When the aqueous cleavage of the Hf-O bond of Hf(OH)3-OAl(OH)2(H2O) (a cluster model of doped or mixed HfO2) by HCl (route starting with metal binding of the new group, in 1 M pre-associated etchant with 3 extra explicit solvent waters) is calculated with r²SCAN-D4/SMD//B3LYP-D4 (remark: this method missed its lab check; includes the metal's uptake of water; the metal may hold too few waters; forms with a further bridge, which can be much lower, were left out), the Gibbs energy of the reactant complex relative to the separated reactants (25 °C) is -94.3 kJ/mol, the Gibbs energy of the first transition state relative to the separated reactants (Hf-Cl forms, 25 °C) is -60.8 kJ/mol, the Gibbs energy of the intermediate relative to the separated reactants (with the bond whole and a new group other than water on the metal, 25 °C) is -100.3 kJ/mol, the Gibbs energy of the second transition state relative to the separated reactants (Hf-O breaks, 25 °C) is -46.4 kJ/mol and the Gibbs energy of the product complex relative to the separated reactants (25 °C) is -92.9 kJ/mol. We ran PBE0-D3(BJ)/SMD//B3LYP-D4 on Si–O bond cleavage in Si(OSiH3)(OH)2-OH (a cluster model of SiO2) by F⁻ in aqueous solution (associative attack at 1 molar etchant, with 3 more water molecules included explicitly) (remark: this method missed its lab check) and found that its Gibbs energy of the reactant complex relative to the separated reactants (25 °C) is 2.5 kJ/mol, its Gibbs energy of the first transition state relative to the separated reactants (Si-F forms, 25 °C) is 51.7 kJ/mol, its Gibbs energy of the intermediate relative to the separated reactants (adduct, 25 °C) is 28.9 kJ/mol, its Gibbs energy of the second transition state relative to the separated reactants (Si-O breaks and 2 H transfers, 25 °C) is 77.2 kJ/mol and its Gibbs energy of the product complex relative to the separated reactants (25 °C) is 19.4 kJ/mol. When the silicon nitride wet-etch step in which water, aided by H2SO4, cleaves the Si-N bond of the model cluster SiF3-N(SiH3)2 in aqueous solution (3 additional explicit water molecules, 1 M preassociated etchant, associative pathway) is calculated with PBE0-D3(BJ)/SMD//B3LYP-D4 (remark: this method missed its lab check), the Gibbs energy of the reactant complex relative to the separated reactants (25 °C) is 29.1 kJ/mol, the Gibbs energy of the first transition state relative to the separated reactants (Si-O forms and H transfer, 25 °C) is 47.8 kJ/mol, the Gibbs energy of the first intermediate relative to the separated reactants (adduct, 25 °C) is 35.6 kJ/mol, the Gibbs energy of the second transition state relative to the separated reactants (H transfer, 25 °C) is 45.0 kJ/mol, the Gibbs energy of the second intermediate relative to the separated reactants (adduct, 25 °C) is 24.4 kJ/mol and the Gibbs energy of the third transition state relative to the separated reactants (Si-O forms, 25 °C) is 54.2 kJ/mol. We ran ωB97M-V/SMD//B3LYP-D4 on the aqueous Si(NHSiH3)2(OH)-OSiH3 + H3PO4 reaction (Si–O cleavage, silicon oxynitride cluster model) (associative attack at 1 molar etchant, with 3 more water molecules included explicitly) (remark: this method missed its lab check) and found that its Gibbs energy of the reactant complex relative to the separated reactants (25 °C) is 20.3 kJ/mol, its Gibbs energy of the first transition state relative to the separated reactants (Si-O forms, 25 °C) is 45.7 kJ/mol, its Gibbs energy of the first intermediate relative to the separated reactants (adduct, 25 °C) is 10.3 kJ/mol, its Gibbs energy of the second transition state relative to the separated reactants (H transfer, 25 °C) is 25.6 kJ/mol, its Gibbs energy of the second intermediate relative to the separated reactants (adduct, 25 °C) is 3.4 kJ/mol and its Gibbs energy of the third transition state relative to the separated reactants (Si-O forms, 25 °C) is 42.1 kJ/mol. When the aqueous cleavage of the Ge-H bond of GeH(GeH3)(OH)-H (a cluster model of germanium) by HF (3 further explicit waters, etchant at 1 mol/L, direct path with no adduct) is calculated with LC-ωPBE-D3(BJ)/SMD//B3LYP-D4 (remark: this method missed its lab check), the Gibbs energy of the reactant complex relative to the separated reactants (25 °C) is 17.9 kJ/mol, the Gibbs energy of the transition state relative to the separated reactants (Ge-F forms, Ge-H breaks and 4 H transfers, 25 °C) is 127.5 kJ/mol and the Gibbs energy of the product complex relative to the separated reactants (25 °C) is -7.7 kJ/mol. We ran r²SCAN-D4/SMD//B3LYP-D4 on the cleavage of the Ge–O bond by H3PO4 in water for the Ge(OH)2F-OSiH3 cluster model of oxidized SiGe (associative attack at 1 molar etchant, with 3 more water molecules included explicitly) (remark: this method missed its lab check) and found that its Gibbs energy of the reactant complex relative to the separated reactants (25 °C) is 7.0 kJ/mol, its Gibbs energy of the first transition state relative to the separated reactants (Ge-O forms, 25 °C) is 16.8 kJ/mol, its Gibbs energy of the first intermediate relative to the separated reactants (adduct, 25 °C) is -14.8 kJ/mol, its Gibbs energy of the second transition state relative to the separated reactants (H transfer, 25 °C) is 2.8 kJ/mol, its Gibbs energy of the second intermediate relative to the separated reactants (adduct, 25 °C) is 6.1 kJ/mol and its Gibbs energy of the third transition state relative to the separated reactants (Ge-O breaks, 25 °C) is 35.7 kJ/mol. When splitting of Si(OSiH3)2(CH3)–OSiH3 (a cluster mimicking low-k organosilica) at the Si–O bond by F⁻ in water (associative attack at 1 molar etchant, with 3 more water molecules included explicitly) is calculated with r²SCAN-D4/SMD//B3LYP-D4 (remark: this method missed its lab check), the Gibbs energy of the reactant complex relative to the separated reactants (25 °C) is 40.1 kJ/mol, the Gibbs energy of the first transition state relative to the separated reactants (Si-F forms, 25 °C) is 54.0 kJ/mol, the Gibbs energy of the intermediate relative to the separated reactants (adduct, 25 °C) is 45.6 kJ/mol, the Gibbs energy of the second transition state relative to the separated reactants (Si-O breaks, 25 °C) is 74.7 kJ/mol and the Gibbs energy of the product complex relative to the separated reactants (25 °C) is 56.6 kJ/mol. When HF-mediated Ge–Si bond scission in the SiGe model cluster GeH(SiH3)F-SiH3 in water (associative attack at 1 molar etchant, with 3 more water molecules included explicitly) is calculated with ωB97M-V/C-PCM//B3LYP-D4 (remark: this method missed its lab check), the Gibbs energy of the reactant complex relative to the separated reactants (25 °C) is 22.4 kJ/mol, the Gibbs energy of the intermediate relative to the separated reactants (adduct, 25 °C) is 51.3 kJ/mol, the Gibbs energy of the second transition state relative to the separated reactants (Ge-Si breaks and H transfer, 25 °C) is 165.1 kJ/mol and the Gibbs energy of the product complex relative to the separated reactants (25 °C) is -6.3 kJ/mol. We ran ωB97M-V/SMD//B3LYP-D4 on the aqueous cleavage of the Si-O bond of Si(OH)F2-OSiH3 (a cluster model of SiO2) by water (helped by F⁻) (3 further explicit waters, etchant at 1 mol/L, associative path) (remark: this method missed its lab check) and found that its Gibbs energy of the reactant complex relative to the separated reactants (25 °C) is 10.1 kJ/mol, its Gibbs energy of the first transition state relative to the separated reactants (Si-O forms and H transfer, 25 °C) is 40.9 kJ/mol, its Gibbs energy of the intermediate relative to the separated reactants (adduct, 25 °C) is 5.0 kJ/mol, its Gibbs energy of the second transition state relative to the separated reactants (Si-O breaks and H transfer, 25 °C) is 31.6 kJ/mol and its Gibbs energy of the product complex relative to the separated reactants (25 °C) is 7.3 kJ/mol. We ran PBE0-D3(BJ)/SMD//B3LYP-D4 on the splitting of the Ge–H bond in Ge(GeH3)2F–H (a cluster mimicking Ge) by molecular water under aqueous conditions (model with 3 extra explicit waters, reacting associatively in pure water) (remark: this method missed its lab check) and found that its Gibbs energy of the reactant complex relative to the separated reactants (25 °C) is 21.8 kJ/mol, its Gibbs energy of the intermediate relative to the separated reactants (adduct, 25 °C) is 22.0 kJ/mol, its Gibbs energy of the second transition state relative to the separated reactants (Ge-H breaks and 4 H transfers, 25 °C) is 126.6 kJ/mol and its Gibbs energy of the product complex relative to the separated reactants (25 °C) is 4.6 kJ/mol. When the aqueous cleavage of the Si-Si bond of SiF-Si at a corner of a ten-atom cage cut from silicon and capped with H, as on a (111) face (a cluster model of silicon) by F⁻ (associative attack at 1 molar etchant, with 3 more water molecules included explicitly) is calculated with ωB97M-V/SMD//B3LYP-D4 (remark: this method missed its lab check), the Gibbs energy of the reactant complex relative to the separated reactants (25 °C) is 34.8 kJ/mol, the Gibbs energy of the first intermediate relative to the separated reactants (adduct, 25 °C) is 22.4 kJ/mol, the Gibbs energy of the second intermediate relative to the separated reactants (with the bond broken and a new group on the center, 25 °C) is 55.3 kJ/mol, the Gibbs energy of the third intermediate relative to the separated reactants (with the bond broken and a new group on the center, 25 °C) is 59.3 kJ/mol, the Gibbs energy of the fourth transition state relative to the separated reactants (H transfer, 25 °C) is 60.9 kJ/mol and the Gibbs energy of the product complex relative to the separated reactants (25 °C) is -74.0 kJ/mol. We ran PBE0-D3(BJ)/SMD//B3LYP-D4 on the Sn-O bond-breaking step in the wet etch of Sn(OH)3-OSi(OH)3 (cluster model of Sn silicate) by aqueous HF with H3O⁺ (route starting with metal binding of the new group, in 1 M pre-associated etchant with 3 extra explicit solvent waters) (remark: this method missed its lab check; includes the metal's uptake of water; the metal may hold too few waters; forms with a further bridge, which can be much lower, were left out) and found that its Gibbs energy of the reactant complex relative to the separated reactants (25 °C) is -48.1 kJ/mol, its Gibbs energy of the first transition state relative to the separated reactants (Sn-F forms, 25 °C) is -2.9 kJ/mol, its Gibbs energy of the first intermediate relative to the separated reactants (with the bond whole and a new group other than water on the metal, 25 °C) is -80.1 kJ/mol, its Gibbs energy of the second intermediate relative to the separated reactants (with the bond whole and a new group other than water on the metal, 25 °C) is -51.3 kJ/mol, its Gibbs energy of the third transition state relative to the separated reactants (Sn-O breaks, 25 °C) is -19.3 kJ/mol and its Gibbs energy of the product complex relative to the separated reactants (25 °C) is -54.8 kJ/mol. When the cleavage of the Si–N bond in the silicon nitride model cluster SiF3-NHSiH3 by aqueous OH⁻ in the presence of N(CH3)4⁺ (3 additional explicit water molecules, 1 M preassociated etchant, associative pathway) is calculated with r²SCAN-D4/SMD//B3LYP-D4 (remark: this method missed its lab check), the Gibbs energy of the reactant complex relative to the separated reactants (25 °C) is 1.7 kJ/mol, the Gibbs energy of the first transition state relative to the separated reactants (Si-O forms and H transfer, 25 °C) is 14.9 kJ/mol, the Gibbs energy of the first intermediate relative to the separated reactants (adduct, 25 °C) is -75.3 kJ/mol, the Gibbs energy of the second transition state relative to the separated reactants (H transfer, 25 °C) is -27.8 kJ/mol, the Gibbs energy of the second intermediate relative to the separated reactants (adduct, 25 °C) is -30.1 kJ/mol and the Gibbs energy of the third intermediate relative to the separated reactants (adduct, 25 °C) is -39.6 kJ/mol. We ran ωB97M-V/C-PCM//B3LYP-D4 on hydrolysis of the Ge–O bond in the GeO2 cluster model GeCl(OH)2-OGeH3 by H2O in aqueous solution (model with 3 extra explicit waters, reacting associatively in pure water) (remark: this method missed its lab check) and found that its Gibbs energy of the reactant complex relative to the separated reactants (25 °C) is 12.8 kJ/mol, its Gibbs energy of the first transition state relative to the separated reactants (Ge-O forms, 25 °C) is 20.5 kJ/mol, its Gibbs energy of the first intermediate relative to the separated reactants (adduct, 25 °C) is 10.0 kJ/mol, its Gibbs energy of the second intermediate relative to the separated reactants (adduct, 25 °C) is 19.4 kJ/mol, its Gibbs energy of the third intermediate relative to the separated reactants (adduct, 25 °C) is 4.5 kJ/mol and its Gibbs energy of the fourth transition state relative to the separated reactants (Ge-O breaks, 25 °C) is 22.1 kJ/mol. We ran ωB97M-V/C-PCM//B3LYP-D4 on Ga–P oxidation by H2O2(aq) in GaP modeled as the Ga(OH)2(H2O)-PH2 cluster (3 additional explicit water molecules, 1 M etchant, stepwise oxidation) (remark: this method missed its lab check; includes the metal's uptake of water; the metal may hold too few waters) and found that its Gibbs energy of the reactant complex relative to the separated reactants (25 °C) is -16.0 kJ/mol, its Gibbs energy of the first intermediate relative to the separated reactants (with the bond whole and no new group other than water on the metal after the oxidant has split, 25 °C) is -323.4 kJ/mol, its Gibbs energy of the second transition state relative to the separated reactants (Ga-O forms, 25 °C) is -312.4 kJ/mol, its Gibbs energy of the second intermediate relative to the separated reactants (with the bond whole and a new group other than water on the metal after the oxidant has split, 25 °C) is -326.6 kJ/mol and its Gibbs energy of the product complex relative to the separated reactants (25 °C) is -350.5 kJ/mol. When the aqueous cleavage of the Si-N bond of Si(CH2SiH3)(OH)2-NHSiH3 (a cluster model of SiCN) by HF2⁻ (3 further explicit waters, etchant at 1 mol/L, associative path) is calculated with ωB97M-V/SMD//B3LYP-D4 (remark: this method missed its lab check), the Gibbs energy of the reactant complex relative to the separated reactants (25 °C) is 15.3 kJ/mol, the Gibbs energy of the first transition state relative to the separated reactants (Si-F forms, 25 °C) is 64.2 kJ/mol, the Gibbs energy of the intermediate relative to the separated reactants (adduct, 25 °C) is 7.2 kJ/mol and the Gibbs energy of the product complex relative to the separated reactants (25 °C) is -28.8 kJ/mol. We ran ωB97M-V/C-PCM//B3LYP-D4 on the aqueous cleavage of the Si-N bond of Si(NH2)2F-NHSiH3 (a cluster model of silicon nitride) by HF2⁻ (2 further explicit waters, etchant at 1 mol/L, associative path) (remark: this method missed its lab check) and found that its Gibbs energy of the reactant complex relative to the separated reactants (25 °C) is 28.0 kJ/mol, its Gibbs energy of the first transition state relative to the separated reactants (Si-F forms, 25 °C) is 49.5 kJ/mol, its Gibbs energy of the first intermediate relative to the separated reactants (adduct, 25 °C) is 12.6 kJ/mol, its Gibbs energy of the second transition state relative to the separated reactants (2 H transfers, 25 °C) is 12.3 kJ/mol, its Gibbs energy of the second intermediate relative to the separated reactants (adduct, 25 °C) is -23.9 kJ/mol and its Gibbs energy of the third transition state relative to the separated reactants (Si-F forms, 25 °C) is 36.7 kJ/mol. When aqueous acid attack by H3O⁺ on cluster-modeled SiO2 (SiF3-OSi(OSiH3)3) with hydrolytic Si-O bond rupture (associative attack at 1 molar etchant, with 3 more water molecules included explicitly) is calculated with ωB97M-V/SMD//B3LYP-D4 (remark: this method missed its lab check; probably too high, as the hydronium must stay beside the bond), the Gibbs energy of the reactant complex relative to the separated reactants (25 °C) is 39.4 kJ/mol, the Gibbs energy of the first transition state relative to the separated reactants (Si-O forms, 25 °C) is 57.3 kJ/mol, the Gibbs energy of the first intermediate relative to the separated reactants (adduct, 25 °C) is 47.6 kJ/mol, the Gibbs energy of the second intermediate relative to the separated reactants (adduct, 25 °C) is 57.1 kJ/mol, the Gibbs energy of the third transition state relative to the separated reactants (H transfer, 25 °C) is 61.0 kJ/mol and the Gibbs energy of the third intermediate relative to the separated reactants (adduct, 25 °C) is 55.8 kJ/mol. When the aqueous cleavage of the Hf-O bond of Hf(OH)3-OHf(OH)3 (a cluster model of HfO2) by H2O2 (keeping its O-O bond) (3 further explicit waters, etchant at 1 mol/L, a path on which the metal first binds the new group) is calculated with ωB97M-V/C-PCM//B3LYP-D4 (remark: this method missed its lab check; includes the metal's uptake of water; the metal may hold too few waters; forms with a further bridge, which can be much lower, were left out), the Gibbs energy of the reactant complex relative to the separated reactants (25 °C) is -79.1 kJ/mol, the Gibbs energy of the first transition state relative to the separated reactants (Hf-O forms, 25 °C) is -69.6 kJ/mol, the Gibbs energy of the first intermediate relative to the separated reactants (with the bond whole and a new group other than water on the metal, 25 °C) is -117.4 kJ/mol, the Gibbs energy of the second transition state relative to the separated reactants (H transfer, 25 °C) is -109.2 kJ/mol, the Gibbs energy of the second intermediate relative to the separated reactants (with the bond whole and a new group other than water on the metal, 25 °C) is -126.2 kJ/mol and the Gibbs energy of the third transition state relative to the separated reactants (Hf-O forms and 2 H transfers, 25 °C) is -98.2 kJ/mol. We ran ωB97M-V/SMD//B3LYP-D4 on the aqueous cleavage of the Si-C bond of SiF3-CH3 (a cluster model of a low-k organosilicate) by HF (4 further explicit waters, etchant at 1 mol/L, associative path) (remark: this method missed its lab check) and found that its Gibbs energy of the reactant complex relative to the separated reactants (25 °C) is 31.8 kJ/mol, its Gibbs energy of the first transition state relative to the separated reactants (Si-F forms and H transfer, 25 °C) is 40.2 kJ/mol, its Gibbs energy of the intermediate relative to the separated reactants (adduct, 25 °C) is 21.8 kJ/mol, its Gibbs energy of the second transition state relative to the separated reactants (Si-O forms, Si-C breaks and 2 H transfers, 25 °C) is 140.5 kJ/mol and its Gibbs energy of the product complex relative to the separated reactants (25 °C) is -80.0 kJ/mol. When the aqueous cleavage of the Si-O bond of SiH(SiH3)2-OH (a cluster model of silicon) by HF (3 further explicit waters, etchant at 1 mol/L, associative path) is calculated with LC-ωPBE-D3(BJ)/SMD//B3LYP-D4 (remark: this method missed its lab check), the Gibbs energy of the reactant complex relative to the separated reactants (25 °C) is 20.6 kJ/mol, the Gibbs energy of the intermediate relative to the separated reactants (adduct, 25 °C) is 60.2 kJ/mol and the Gibbs energy of the product complex relative to the separated reactants (25 °C) is 11.3 kJ/mol. We ran r²SCAN-D4/SMD//B3LYP-D4 on aqueous acid attack by H3O⁺ on cluster-modeled SiO2 (Si(OH)3-OSiH3) with hydrolytic Si-O bond rupture (no further explicit waters, etchant at 1 mol/L, associative path) (remark: this method missed its lab check; with so few waters the separated reactants lie too high, so the etchant seems too reactive) and found that its Gibbs energy of the reactant complex relative to the separated reactants (25 °C) is -2.0 kJ/mol, its Gibbs energy of the first transition state relative to the separated reactants (Si-O forms, 25 °C) is 79.7 kJ/mol, its Gibbs energy of the intermediate relative to the separated reactants (adduct, 25 °C) is 53.1 kJ/mol, its Gibbs energy of the second transition state relative to the separated reactants (Si-O breaks, 25 °C) is 62.6 kJ/mol and its Gibbs energy of the product complex relative to the separated reactants (25 °C) is 27.8 kJ/mol. We ran LC-ωPBE-D3(BJ)/SMD//B3LYP-D4 on the Si–Si bond-breaking reaction between liquid water and an edge SiH2-Si unit of the H-saturated Si10 cage representing a silicon (100) facet (direct reaction in pure water with 3 more waters included explicitly, no intermediate adduct) (remark: this method missed its lab check) and found that its Gibbs energy of the reactant complex relative to the separated reactants (25 °C) is 18.7 kJ/mol, its Gibbs energy of the intermediate relative to the separated reactants (with the bond broken and a new group on the center, 25 °C) is 120.8 kJ/mol, its Gibbs energy of the second transition state relative to the separated reactants (2 H transfers, 25 °C) is 117.2 kJ/mol and its Gibbs energy of the product complex relative to the separated reactants (25 °C) is -12.3 kJ/mol. We ran r²SCAN-D4/SMD//B3LYP-D4 on the wet-etch step in which aqueous OH⁻ breaks the Si-O bond of the SiO2 cluster model SiF3-OSi(OH)2F (associative attack at 1 molar etchant, with 3 more water molecules included explicitly) (remark: this method missed its lab check) and found that its Gibbs energy of the reactant complex relative to the separated reactants (25 °C) is -38.5 kJ/mol, its Gibbs energy of the first intermediate relative to the separated reactants (adduct, 25 °C) is -43.1 kJ/mol, its Gibbs energy of the second transition state relative to the separated reactants (2 H transfers, 25 °C) is -49.8 kJ/mol, its Gibbs energy of the second intermediate relative to the separated reactants (adduct, 25 °C) is -95.6 kJ/mol, its Gibbs energy of the third transition state relative to the separated reactants (Si-O forms, 25 °C) is -55.6 kJ/mol and its Gibbs energy of the third intermediate relative to the separated reactants (adduct, 25 °C) is -66.7 kJ/mol.